According to DFT (r2SCAN), a film with its surfaces parallel to the (100) planes of ZrCo2P2 (thickness t ≈ 7 Å (ordered-cell indices)) (remark: doubtful) has a WF of 4.47 eV.
According to hybrid DFT (HSE06), orthorhombic Ca7Pd2Au2(010) surface [#44] (film thickness 15.2 Å) has a WF of 3.04 eV.
According to DFT (PBEsol), a film with its surfaces parallel to the (100) planes of V4Rh5 (~8 Å thick ({110} of the parent cubic lattice)) has a WF of 4.38 eV.
According to MVS, cubic MgRh2Si(110) surface [#225] (film thickness 10.5 Å) has a WF of 4.29 eV.
According to r2SCAN+D3(BJ), a nanosheet of rhombohedral GeTiTe3 [#148] (1L) (remark: doubtful) has a WF of 4.80 eV.
According to vdW-DF-cx, the (100) surface of Mg2Ga2Al3 [C2/m] (4.7 Å film) has a WF of 3.82 eV.
According to vdW-DF-C09, a (11-20) film of TaNi2P2 (about 15 Å thick (on the ordered crystal's own axes), with Co for the outermost Ni) has a WF of 4.74 eV.
At the hybrid DFT (HSE06) level, tetragonal RuCo4Si5(110) surface [#123] (film thickness 8.0 Å) shows a WF of 4.78 eV.
At the optB88-vdW level, hexagonal La2PdCuGe2(11-20) surface [#187] (film thickness 8.6 Å) shows a WF of 3.62 eV.
According to DFT (PBEsol), tetragonal Sc5RhGa4(110) surface [#123] (film thickness 7.0 Å) has a WF of 3.97 eV.
According to r2SCAN+rVV10, orthorhombic V3CrMn(001) surface [#63] (film thickness 4.0 Å) has a WF of 4.77 eV.
At the DFT (r2SCAN) level, triclinic Au2GeBi2(110) surface [#2] (film thickness 7.7 Å) shows a WF of 3.99 eV.
At the hybrid DFT (HSE06) level, rhombohedral V3Cr3Ge2(10-10) surface [#155] (film thickness 3.8 Å) shows a WF of 4.26 eV.
According to DFT (PBEsol), a film with its surfaces parallel to the (110) planes of Y3Zn2Ga (~8 Å thick) has a WF of 3.67 eV.
At the MGGAC level, a film with its surfaces parallel to the (0001) planes of NbAu4 (parent-cubic {111} orientation, thickness of about 12 Å, with replacement of the outermost gold by nickel) (remark: doubtful) shows a WF of 4.00 eV.
At the DFT (PBEsol) level, tetragonal Ag4SnSb(110) surface [#123] (film thickness 10.5 Å) shows a WF of 4.44 eV.